Task: estimate the HSE06//r2SCAN+rVV10 result for a single Na adatom on uncoated AlN(10-10) (remark: the same calculation in r2SCAN+rVV10 missed its lab check on barriers).
Answer: E_d (hopping, second easiest direction) 0.717 eV

Q: What does HSE give for diffusion of the O self-interstitial along the Σ13 (510)[001] symmetric tilt grain boundary in rock-salt MgO (charge -2) (remark: the same calculation in r2SCAN missed its lab check; no finite-size charge correction; a carrier is delocalized, so it depends on the cell's size; not relaxed in its magnetic state; may depend on the cell's width)?
A: The energy barrier to migration along [1-50] is 5.33 eV and the migration barrier along the easiest direction, referenced to bulk is 0.17 eV.

Q: What does GGA-PBEsol give for a random distribution of W on the Ti sublattice of TiN (Fm-3m) (concentration 24% on the titanium sublattice, 12.0 per 100 sites overall)?
A: The typical W–W nearest-neighbor distance is 2.71 Å, the typical nearest-neighbor distance from W to Ti is 2.83 Å, the typical nearest-neighbor distance from W to N is 2.10 Å, the typical Ti–Ti nearest-neighbor distance is 2.93 Å, the typical nearest-neighbor distance from Ti to N is 2.08 Å and the typical N–N nearest-neighbor distance is 2.90 Å.

Task: estimate the r2SCAN-D4//ωB97X-D3(BJ) result for the gas-phase oxidative addition Ru(cod)(CO)2 + CH4 → RuH(CH3)(cod)(CO)2 (cod: 1,5-cyclooctadiene) (remark: the same calculation in ωB97M-V missed its lab check on transition metals' reaction enthalpies).
Answer: heat of reaction ΔH at 298 K 8.1 kJ/mol